formula & space group & case & method & remark & result \\
\hline
Fe4NiPt & Pmmm & - & r2SCAN + spin-orbit coupling & - & orbital moments (spins along c, Pt) 0.086 μB \\
polar orthorhombic O$_{2}$Zr & - & Ru atom occupying a Zr lattice site, in the growth that favours it most & r2SCAN with HSE06 band edges & - & formation energy with Fermi level at valence band top (charge -4) 17.04 eV \\
BaCoGa$_{2}$ & Cmcm & - & r2SCAN + spin-orbit coupling & - & orbital moments (spins along c, Ba) -0.003 μB; orbital moments (spins along a, Ba) -0.001 μB \\
alpha-CaH$_{2}$ & - & Gd atom occupying a Ca lattice site, in the growth that favours it most & r2SCAN with HSE06 band edges & further charges may be stable & formation energy with Fermi level at valence band top (charge +1) -2.60 eV; formation energy with Fermi level at valence band top (charge 0) 1.15 eV \\
K3VO3S & P21/m & S on O's site, site 2e at 0.69 0.25 0.52, in the growth that favours it most & r2SCAN with HSE06 band edges & further charges may be stable & formation energy with Fermi level in mid gap 0.38 eV \\
AlAu$_{2}$Sn & R$\bar{3}$m & Mössbauer signal from 197Au nuclei & r2SCAN meta-GGA & - & quadrupole splitting (Au) -1.87 mm/s; field gradient Vzz (Au) -17.6 ×10²¹ V/m²; field gradient's asymmetry (Au) 0.00 \\
NbAs(001) [I4$_{1}$md] covered by Cu$_{3}$Sn(001) [Pmmn] & - & - & r2SCAN+rVV10 & the work of separation and contact potential missed their lab checks & work of separation 1.32 J/m²; contact potential 0.10 eV \\
RbGdCdTe3 & Cmcm & - & r2SCAN+rVV10 & - & Curie Weiss temperature -5.8 K \\
Y6RhS4 & Cmcm & - & r2SCAN meta-GGA & - & universal anisotropy index 0.30 \\
CaO$_{6}$RhRu & P$\bar{3}$1c & - & r2SCAN meta-GGA & - & magnon bandwidth 187 meV \\
V5Fe6Al & Immm & - & r2SCAN + spin-orbit coupling & - & magnetic anisotropy constant 0.029 MJ/m³; magnetic anisotropy energy 0.0025 meV per magnetic atom \\
FeNb$_{14}$W & P4/mmm & - & r2SCAN meta-GGA & - & mean spins by Hirshfeld partitioning (Fe) 2.26 μB \\